Q: What does GGA-PBEsol give for ScSO (space group Cm) (remark: doubtful: the cell and its end members may not have kept one structure)?
A: The formation energy referenced to the C2/m phases of ScO$_{2}$ and ScS$_{2}$ is 88.50 meV atom⁻¹.

Task: estimate the MACE-MPA-0 (machine-learned potential) result for W$_{7}$Ta$_{2}$ (space group P-3m1).
Answer: elastic stiffness coefficient c$_{44}$ 149.9 GPa, ν$_{H}$ 0.331, speed of sound (longitudinal, polycrystalline) 5.365 km/s, transverse acoustic velocity v$_{T}$ in polycrystalline form 2.694 km/s and Debye characteristic temperature from elastic data 353.6 K